Calculated properties

Within r2SCAN, the (10-13)[1-210] symmetric tilt grain boundary in AlB2-type TiB2 is found to have a closest B-B approach of 1.73 Å, a closest B-Ti approach of 2.25 Å and a closest Ti-Ti approach of 2.56 Å.